DFT results

1. Mg3ZnO4 in Pm-3m: hybrid DFT (HSE06) (remark: or more) least vertical distance from the electrons' band to the next, near its edge, in HSE06 3 eV